DFT results

| crystal | space group | system | theory | remark | result |
|---|---|---|---|---|---|
| α-cristobalite SiO2(101) with 4.9 single silanols per nm² | - | band of the bend of SH bonded to Hf (mixed with the torsion of OH bonded to Si; one mode per cell) at the reacting site after the step O-HfCl3* + H2S → O-HfCl2(SH)* + HCl (earlier: HfCl4 binds at O-H and loses Cl as HCl), 1.6 nm² cell | GGA-PBEsol | such values missed their lab check in r2SCAN+rVV10; the product may have lower forms | harmonic frequency 567 cm-1 |
| β-Si3N4(0001) surface terminated with 6.0 NH2 and 6.0 NH per nm² | - | loss peak (mostly the bend of NH bonded to two Si) in the infrared difference spectrum (after less before, reacting groups only, field normal to the surface, 20 cm-1 line width) of the step N-H* + SiH3(NiPr2) → N-SiH3* + HNiPr2, cell area 1.5 nm² | r2SCAN+rVV10 | such values missed their lab check in r2SCAN+rVV10; the product may have lower forms | harmonic frequency 1227 cm-1 |
| gaseous MgHCl⁻ | - | doublet, anion of: chlorohydridomagnesium | ωB97X-D3(BJ) | - | ω_harm (mode 1 of 3, numbered by increasing wavenumber) 352 cm-1; ω_harm (mode 2 of 3, numbered by increasing wavenumber) 422 cm-1; ω_harm (mode 3 of 3, numbered by increasing wavenumber) 1350 cm-1 |
| H-passivated 4H-SiC(0001) with one H per top-layer Si atom | - | band of the torsion of CH3 bonded to Si (2 modes per cell) at the reacting site after the step Si-H* + SiMe3(NMe2) → Si-SiMe3* + HNMe2, cell area 1.0 nm² | GGA-PBEsol | the product may have lower forms; less sure, as it couples to atoms that were held | harmonic band position averaged over modes with intensities as weights 281 cm-1 |
| hydroxylated (-111) face of monoclinic-phase HfO2 with singly coordinated OH at 2.3 nm⁻² and bridging OH at 2.3 nm⁻² | - | band of the Hf-O stretch of OH bonded to Hf (mixed with the torsion of OH bonded to Hf; one mode per cell) at the reacting site before the step OH* + aniline → NHPh* + H2O, cell area 1.3 nm² | GGA-PBEsol | such values missed their lab check in r2SCAN+rVV10 | harmonic frequency 508 cm-1 |
| bare ruthenium (0001) substrate | - | gain peak (mostly the C-N stretch of NH bonded to C and Ru) in the infrared difference spectrum (after less before, reacting groups only, field normal to the surface, 20 cm-1 line width) of the step aniline → NHPh* + H* (aniline dissociates at a bond to H), cell area 1.0 nm² | r2SCAN+rVV10 | such values missed their lab check in r2SCAN+rVV10; the product may have lower forms | harmonic frequency 1270 cm-1 |
| (2×1)-reconstructed Si(100) surface with each dimer atom capped by a single H | - | band of the Si-B stretch of B bonded to two Cl and Si (mixed with the symmetric B-Cl stretch of Cl bonded to B; one mode per cell) at the reacting site after the step Si-H* + BCl3 → Si-BCl2* + HCl, cell area 1.2 nm² | r2SCAN+rVV10 | the product may have lower forms | harmonic frequency 863 cm-1 |
| HfZrO4 | Pc | Ga on Hf's site next to interstitial H, polar orthorhombic phase, Hf and Zr in alternate (001) planes, charge -2, C1 symmetry, local vibrational mode: the highest of 3 | r²SCAN | the structure may be metastable in r2SCAN | harmonic vibrational frequency 1532 cm-1; harmonic frequency with the defect's H replaced by D 1095 cm-1 |
| gaseous RuCl(OH)⁺ | - | quartet, cation of: chloro(hydroxo)ruthenium | ωB97X-D3(BJ) | - | ω_harm (mode 1 of 6, numbered by increasing wavenumber) 117 cm-1; ω_harm (mode 2 of 6, numbered by increasing wavenumber) 163 cm-1; ω_harm (mode 3 of 6, numbered by increasing wavenumber) 478 cm-1; ω_harm (mode 4 of 6, numbered by increasing wavenumber) 788 cm-1; ω_harm (mode 5 of 6, numbered by increasing wavenumber) 811 cm-1; ω_harm (mode 6 of 6, numbered by increasing wavenumber) 3730 cm-1 |
| gaseous TeOBr2⁻ | - | doublet, anion of: dibromooxotellurium | ωB97X-D3(BJ) | - | ω_harm (mode 1 of 6, numbered by increasing wavenumber) 57 cm-1; ω_harm (mode 2 of 6, numbered by increasing wavenumber) 64 cm-1; ω_harm (mode 3 of 6, numbered by increasing wavenumber) 158 cm-1; ω_harm (mode 4 of 6, numbered by increasing wavenumber) 159 cm-1; ω_harm (mode 5 of 6, numbered by increasing wavenumber) 232 cm-1; ω_harm (mode 6 of 6, numbered by increasing wavenumber) 855 cm-1 |
| Ge(100)-(2×1), with one H on each dimer atom | - | band of the rock of CH3 bonded to Si (mixed with the antisymmetric Si-C stretch of CH3 bonded to Si; the 2nd highest in wavenumber of 3 such; 2 modes per cell) at the reacting site after the step Ge-H* + SiMe3(NMe2) → Ge-SiMe3* + HNMe2, 1.3 nm² cell | r2SCAN+rVV10 | the product may have lower forms | harmonic band position averaged over modes with intensities as weights 748 cm-1 |
| H-covered In0.5Ga0.5P(001)-2×2 | - | band of the P-H stretch of PH bonded to Ga, In and P (one mode per cell) at the reacting site before the step PH3(g) + H* → PH2* + H2(g) (at a surface P atom; with one H on each dimer), 1.3 nm² cell | r2SCAN+rVV10 | - | harmonic frequency 2398 cm-1; ν_anh (Morse estimate) 2305 cm-1; harmonic wavenumber after deuteration (H → D) 1723 cm-1 |